At the r2SCAN meta-GGA level, Pt8Cu2Sb [C2/m, #12] shows an unscreened Drude plasma frequency ħω_p of 3.21 eV, a minimum Drude plasma frequency over polarization directions of 3.05 eV, a position of the lowest plasmon resonance of 23.57 eV, a negative of the ratio of the real to the imaginary part of the permittivity at 633 nm of 0.41, a fraction of incident sunlight absorbed by an opaque specimen of 33 % and a T_lum (film thickness 10 nm) of 19 %.

According to r2SCAN meta-GGA, Au2Sb [Cmcm, #63] has an unscreened Drude plasma frequency ħω_p of 7.33 eV, a minimum Drude plasma frequency over polarization directions of 6.91 eV, a position of the lowest plasmon resonance of 9.46 eV, a negative of the ratio of the real to the imaginary part of the permittivity at 633 nm of 1.3, a fraction of incident sunlight absorbed by an opaque specimen of 19 % and a T_lum (film thickness 10 nm) of 17 %.

At the r2SCAN meta-GGA level, B20 iron monogermanide [P213, #198] shows an unscreened Drude plasma frequency ħω_p of 1.53 eV, a position of the lowest plasmon resonance of 19.66 eV, a fraction of incident sunlight absorbed by an opaque specimen of 48 %, a T_lum (film thickness 10 nm) of 21 % and an interband ε2 averaged over 800–2500 nm of 30.

At the r2SCAN meta-GGA level, YCuGa2 [Cmcm, #63] shows an unscreened Drude plasma frequency ħω_p of 5.54 eV, a minimum Drude plasma frequency over polarization directions of 5.03 eV, a position of the lowest plasmon resonance of 13.96 eV, a negative of the ratio of the real to the imaginary part of the permittivity at 633 nm of 0.17, a fraction of incident sunlight absorbed by an opaque specimen of 40 % and a T_lum (film thickness 10 nm) of 35 %.

At the r2SCAN meta-GGA level, NiCu5Zn2 [P4/mmm, #123] shows an unscreened Drude plasma frequency ħω_p of 7.51 eV, a minimum Drude plasma frequency over polarization directions of 7.15 eV, a position of the lowest plasmon resonance of 10.63 eV, a negative of the ratio of the real to the imaginary part of the permittivity at 633 nm of 1.3, a fraction of incident sunlight absorbed by an opaque specimen of 23 % and a T_lum (film thickness 10 nm) of 34 %.

At the r2SCAN meta-GGA level, Ca2MgAl3 [R-3m, #166] shows an unscreened Drude plasma frequency ħω_p of 5.79 eV, a minimum Drude plasma frequency over polarization directions of 4.75 eV, a position of the lowest plasmon resonance of 12.39 eV, a negative of the ratio of the real to the imaginary part of the permittivity at 633 nm of 0.48, a fraction of incident sunlight absorbed by an opaque specimen of 33 % and a T_lum (film thickness 10 nm) of 28 %.

At the r2SCAN meta-GGA level, ScTiCu4Al2 [I41/amd] shows an unscreened Drude plasma frequency ħω_p of 4.21 eV, a minimum Drude plasma frequency over polarization directions of 4.08 eV, a position of the lowest plasmon resonance of 14.94 eV, a negative of the ratio of the real to the imaginary part of the permittivity at 633 nm of 0.04, a fraction of incident sunlight absorbed by an opaque specimen of 48 % and a T_lum (film thickness 10 nm) of 35 %.

At the r²SCAN+rVV10 level, YScTe2 [R-3m, #166] shows an unscreened Drude plasma frequency ħω_p of 5.05 eV, a position of the lowest plasmon resonance of 16.26 eV, a negative of the ratio of the real to the imaginary part of the permittivity at 633 nm of 0.60, a fraction of incident sunlight absorbed by an opaque specimen of 46 %, a T_lum (film thickness 10 nm) of 79 % and a width of the hyperbolic region of 0.00 eV.

At the r2SCAN meta-GGA level, δ′-LiAl3 [Pm-3m] shows an unscreened Drude plasma frequency ħω_p of 8.83 eV, a position of the lowest plasmon resonance of 14.78 eV, a negative of the ratio of the real to the imaginary part of the permittivity at 633 nm of 0.61, a fraction of incident sunlight absorbed by an opaque specimen of 21 %, a T_lum (film thickness 10 nm) of 9 % and an interband ε2 averaged over 800–2500 nm of 40.

According to r2SCAN meta-GGA, Ni2AuSe4 [P-1] has an unscreened Drude plasma frequency ħω_p of 2.72 eV, a minimum Drude plasma frequency over polarization directions of 1.96 eV, a position of the lowest plasmon resonance of 18.42 eV, a negative of the ratio of the real to the imaginary part of the permittivity at 633 nm of 0.10, a fraction of incident sunlight absorbed by an opaque specimen of 53 % and a T_lum (film thickness 10 nm) of 42 %.

At the r2SCAN meta-GGA level, Cu2Au8Zn3 [Cmmm, #65] shows an unscreened Drude plasma frequency ħω_p of 7.12 eV, a minimum Drude plasma frequency over polarization directions of 6.66 eV, a negative of the ratio of the real to the imaginary part of the permittivity at 633 nm of 1.8, a fraction of incident sunlight absorbed by an opaque specimen of 20 %, a T_lum (film thickness 10 nm) of 33 % and a width of the hyperbolic region of 0.00 eV.

According to r2SCAN meta-GGA, ordered ZrFeIrGa0.5Al0.5 [P-4m2, #115] has an unscreened Drude plasma frequency ħω_p of 2.87 eV, a minimum Drude plasma frequency over polarization directions of 2.69 eV, a position of the lowest plasmon resonance of 15.86 eV, a fraction of incident sunlight absorbed by an opaque specimen of 51 %, a T_lum (film thickness 10 nm) of 31 % and a width of the hyperbolic region of 0.00 eV.

At the r2SCAN meta-GGA level, CeAm2O6 [P-3m1] shows an unscreened Drude plasma frequency ħω_p of 1.91 eV, a minimum Drude plasma frequency over polarization directions of 0.47 eV, a position of the lowest plasmon resonance of 15.25 eV, a fraction of incident sunlight absorbed by an opaque specimen of 76 %, a T_lum (film thickness 10 nm) of 83 % and a width of the hyperbolic region of 0.00 eV.

According to r2SCAN meta-GGA, Ba5Au4In [P4/mmm] has an unscreened Drude plasma frequency ħω_p of 3.92 eV, a minimum Drude plasma frequency over polarization directions of 3.31 eV, a position of the lowest plasmon resonance of 2.91 eV, a width of the transparent region above the plasmon frequency of 0.00 eV, a negative of the ratio of the real to the imaginary part of the permittivity at 633 nm of 0.44 and a fraction of incident sunlight absorbed by an opaque specimen of 43 %.

At the r2SCAN meta-GGA level, Ca7Tl2PbN2 [Cmmm, #65] shows an unscreened Drude plasma frequency ħω_p of 2.90 eV, a minimum Drude plasma frequency over polarization directions of 1.76 eV, a position of the lowest plasmon resonance of 10.02 eV, a fraction of incident sunlight absorbed by an opaque specimen of 57 %, a T_lum (film thickness 10 nm) of 33 % and a width of the hyperbolic region of 0.57 eV.

At the r2SCAN meta-GGA level, La3Au2In3 [P-62m, #189] shows an unscreened Drude plasma frequency ħω_p of 3.58 eV, a minimum Drude plasma frequency over polarization directions of 2.98 eV, a position of the lowest plasmon resonance of 12.06 eV, a negative of the ratio of the real to the imaginary part of the permittivity at 633 nm of 0.45, a fraction of incident sunlight absorbed by an opaque specimen of 38 % and a T_lum (film thickness 10 nm) of 30 %.